Computed values

Compound & Symmetry & System & Method & Remark & Result \\
\hline
PbSi3CGe3 & No. 25 & - & DFT (PBEsol) & - & formation energy per atom 0.3 eV per atom \\
Li3Zr3Pd2PtGa3 & Imm2 & - & r2SCAN meta-GGA & doubtful & hole conductivity effective mass (directional harmonic mean) 0.789 mₑ \\
Al2InGa2As5 & Cm & +2.4% biaxial strain in the (010) plane & HSE06 hybrid DFT & - & largest In–ligand distance in the first coordination shell 2.674 Å; out-of-plane strain ε⊥ for the (010) orientation -1.225 % \\
half-Heusler LiCdP & F-43m & - & r2SCAN+D3(BJ) & - & formation energy per atom -0.6 eV per atom \\
BiOF & No. 186 & - & DFT (PBEsol) & - & formation energy per atom -1.7 eV per atom \\
CuAl & No. 123 & - & MACE-MPA-0 (machine-learned potential) & doubtful: it relaxed to a cell whose proportions differ from the given one's by over 8%; without LO-TO splitting & highest optical phonon frequency at Γ 241 1/cm \\
CaCoMnGe2 & No. 119 & - & DFT (PBEsol) & - & cell parameter a 3.926 Å; c lattice constant 10.50 Å; ρ_calc 6.141 g/cc; average nearest-neighbor distance 2.503 Å; shortest Co–X distance (X in the first shell) 2.362 Å; largest Co–ligand distance in the first coordination shell 2.362 Å \\
MnCrB2 & No. 38 & lattice parameters set to WCrB2 values & r2SCAN meta-GGA & - & total magnetic moment per atom 0.7 μB per atom \\